First-principles data

barium orthogermanate (P2$_{1}$/m) by DD-RSH-CAM => calculated band-gap energy 7.3 eV
intermetallic Ca$_{3}$Zn$_{4}$ (C2/m) by HSE06 => DOS within ~0.4 eV of E$_{F}$ 0.568 states/eV per atom
Sn$_{4}$S$_{6}$SeTe (P3m1), $\mathrm{Ta_{Sn}}$ defect (site 4 of 4), substituted fraction x = 1/16 by optB88-vdW (remark: doubtful: it includes the strain energy of another functional's geometry) => energy of substitution -2.1 eV
ScPdP (Pnma), (001) surface, 7.4 Å film by r²SCAN => work function φ 3.1 eV
intermetallic InSnBi (I4mm), (100) slab, 5.4 Å thick by SOGGA (remark: doubtful) => work function φ 3.8 eV
Ba2SeTe (P4/mmm), (110) surface, 6.8 Å film by HISS+SOC => E$_{vac}$ − E$_{VBM}$ 4.9 eV
FeCo6Ga5 (Cmmm) by PET-OMat-S (machine-learned potential) => atomic volume 12 A^3/atom
Ag3AsSe4 (Pmn21), (100) surface, 8.0 Å film by HLE17 => CBM depth below vacuum 4.8 eV
La4Ni4Ge2AsP (Imm2) by SevenNet-0 (machine-learned potential) => enthalpy of formation -0.9 eV per atom
Ti7Sn4 (R-3m), (10-11) surface, 9.5 Å film by r²SCAN => DOS within ~0.2 eV of E$_{F}$ 1.012 states/eV per atom
PtNiAl3 (P3m1), (11-20) surface, 4.1 Å film by r²SCAN => DOS within ~0.2 eV of E$_{F}$ 0.610 states/eV per atom
HfZrSeTe$_{3}$ (Cm), 2D slab, 2-layer by r²SCAN+D3(BJ) => mean distance to the closest neighbouring atom 2.776 Å, thickness d from the bottommost to the topmost atom 10.28 Å, average layer spacing d$_{avg}$ 6.688 Å
CaZn3Al (I4mm), (100) surface, 4.2 Å film by SOGGA (remark: doubtful: it includes the strain energy of another functional's geometry) => E$_{surf}$ 1.1 J m⁻²
IGZO (R3m) by DSH => calculated widest gap in the density of states around E$_{F}$ 4.341 eV, calculated highest occupied to lowest unoccupied eigenvalue gap 4.341 eV [observed: InGaZnO4 (R-3m): band gap = 3.5 eV (single crystal)]
intermetallic Co$_{4}$Ni$_{3}$Ag (P-4m2) by r²SCAN => length of lattice vector a 3.620 Å, unit cell dimension c 7.001 Å
MgRuSi4 (Fmmm) by r²SCAN+rVV10 => DOS within ~0.4 eV of E$_{F}$ 0.138 states/eV per atom
Ga3PAs2 (Pm), neutral Ga-on-As antisite (site 2 of 4), 24-atom cell by PBEsol => calculated highest occupied to lowest unoccupied eigenvalue gap 0.000 eV
intermetallic IrIn$_{5}$ (I4/mcm), $\mathrm{B_{i}}^{0}$ defect, supercell of 24 atoms by LDA => DOS within ~0.4 eV of E$_{F}$ 0.285 states/eV per atom
ZrTi2SiO8 (Cmmm) by rigid-ion Morse (force field) => atomic volume 10 A^3/atom
La$_{2}$Se$_{2}$HF (P-6m2), $\mathrm{V_{La}}^{0}$ defect (next to 3 F), supercell of 24 atoms by r²SCAN+D3(BJ) (remark: doubtful: the moment doesn't fit the electron count, so bands are partly filled on this k-mesh) => net magnetic moment of the simulation cell (spin only) 0.724 μB, largest on-site spin moment 0.090 μB
intermetallic Ni$_{6}$CuAl$_{5}$ (C2/m), $\mathrm{Rh_{Ni}}$ defect (next to 7 Al, 1 Cu and 6 Ni), substituted fraction x = 1/12 by r²SCAN => DOS within ~0.4 eV of E$_{F}$ 0.508 states/eV per atom
intermetallic MoCo$_{3}$ (Pmmn) by HSE06 => magnetic moment per atom 1.1 μ_B/atom
RbK2Bi (P-6m2), Sr substituting for K (next to 3 Bi and 6 K), 1 in 12 by AM05 (remark: doubtful) => energy of substitution -0.2 eV
chromium tetraphosphide (C2/c), (001) slab, 10.6 Å thick by HSE06 (remark: doubtful) => magnetic moment per atom 0.2 μ_B/atom